DFT results

Calculations on silicon incorporated on the gallium sublattice (4-fold site) in gallium vanadium oxide (Ga4VO8) [C2/m, monoclinic] (substitution level 1/8) with PBEsol yield a net magnetic moment of the simulation cell (spin only) of 3 Bohr magnetons and a maximum site-projected spin moment of 1.173 Bohr magnetons.

With r2SCAN, we obtain for sodium incorporated on the strontium sublattice in radium strontium bromide (RaSrBr4) [R-3m, rhombohedral] (substitution level 1/4) (remark: doubtful) a net magnetic moment of the simulation cell (spin only) of 0.500 Bohr magnetons and a maximum site-projected spin moment of 0.038 Bohr magnetons.

With PBEsol+SOC, we obtain for cobalt incorporated on the tin sublattice in rock-salt SnSe [Fm-3m, cubic] (substitution level 1/16) (remark: doubtful: the moment doesn't fit the electron count, so bands are partly filled on this k-mesh) a net magnetic moment of the simulation cell (spin only) of 2.624 Bohr magnetons, a maximum site-projected spin moment of 2.003 Bohr magnetons and a maximum absolute site-resolved orbital moment m_orb of 0.197 Bohr magnetons.

With LDA+U, we obtain for Gd substituting for In in zinc-blende InSb [F-43m] (1 in 16) (remark: doubtful) a net magnetic moment of the simulation cell (spin only) of 7.242 Bohr magnetons and a maximum site-projected spin moment of 6.951 Bohr magnetons.

Calculations on silicon incorporated on the antimony sublattice (next to 4 Ga) in InGaPSb [P-4m2, tetragonal] (substitution level 1/8) with HSE06 (remark: doubtful) yield a net magnetic moment of the simulation cell (spin only) of 0.500 Bohr magnetons and a maximum site-projected spin moment of 0.158 Bohr magnetons.

With N12, we obtain for aluminum incorporated on the selenium sublattice (site 3 of 4) in 4H-GaSe (substitution level 1/24) (remark: doubtful: the moment doesn't fit the electron count, so bands are partly filled on this k-mesh) a net magnetic moment of the simulation cell (spin only) of 0.764 Bohr magnetons and a maximum site-projected spin moment of 0.066 Bohr magnetons.

With r2SCAN, we obtain for a neutral platinum vacancy (next to 2 Co, 8 Pt and 2 Sn) in Co-Pt-Sn compound CoPt6Sn [P4/mmm, tetragonal] (32-atom supercell) (remark: doubtful) a net magnetic moment of the simulation cell (spin only) of 0.204 Bohr magnetons.

Calculations on a neutral lithium interstitial in rubidium chromium selenide (RbCrSe2) [R-3m, rhombohedral] (28-atom supercell) with r2SCAN yield a net magnetic moment of the simulation cell (spin only) of 22 Bohr magnetons and a maximum site-projected spin moment of 3.293 Bohr magnetons.

Calculations on iodine incorporated on the selenium sublattice in Cs4KCuO2Se [P4/mmm, tetragonal] (substitution level 1/4) with PBEsol+D3(BJ) (remark: doubtful: the moment doesn't fit the electron count, so bands are partly filled on this k-mesh) yield a net magnetic moment of the simulation cell (spin only) of 0.750 Bohr magnetons and a maximum site-projected spin moment of 0.009 Bohr magnetons.

With r2SCAN+rVV10, we obtain for sulfur incorporated on the oxygen sublattice (site 1 of 2) in scandium cobalt tin oxide (Sc2CoSnO6) [R3, rhombohedral] (substitution level 1/24) a net magnetic moment of the simulation cell (spin only) of 12 Bohr magnetons and a maximum site-projected spin moment of 2.637 Bohr magnetons.

With mBEEF, we obtain for a neutral boron vacancy in CrGaB2O6 [R-3, rhombohedral] (40-atom supercell) a net magnetic moment of the simulation cell (spin only) of 9 Bohr magnetons and a maximum site-projected spin moment of 2.927 Bohr magnetons.

Calculations on bismuth incorporated on the selenium sublattice in Ba3In2O5Se [P4/mmm, tetragonal] (substitution level 1/4) with SOGGA (remark: doubtful) yield a net magnetic moment of the simulation cell (spin only) of 0.263 Bohr magnetons.

Calculations on palladium incorporated on the silicon sublattice in orthorhombic BeSiN2 (substitution level 1/16) with r2SCAN yield a net magnetic moment of the simulation cell (spin only) of 2 Bohr magnetons and a maximum site-projected spin moment of 0.645 Bohr magnetons.

With r2SCAN+D3(BJ), we obtain for arsenic incorporated on the selenium sublattice in magnesium silver tin selenide (MgAg2SnSe4) [I-42m, tetragonal] (5% As doping) a net magnetic moment of the simulation cell (spin only) of 1 Bohr magnetons and a maximum site-projected spin moment of 0.322 Bohr magnetons.

With LAK, we obtain for boron incorporated on the silicon sublattice in Li2SiO3 [Cmc2_1, orthorhombic] (substitution level 1/6) a net magnetic moment of the simulation cell (spin only) of 1 Bohr magnetons and a maximum site-projected spin moment of 0.419 Bohr magnetons.

Calculations on copper incorporated on the magnesium sublattice (site 2 of 2) in magnesium cadmium zinc sulfide (Mg2Cd3Zn3S8) [Pm, monoclinic] (substitution level 1/4) with r2SCAN (remark: doubtful: the moment doesn't fit the electron count, so bands are partly filled on this k-mesh) yield a net magnetic moment of the simulation cell (spin only) of 0.824 Bohr magnetons and a maximum site-projected spin moment of 0.355 Bohr magnetons.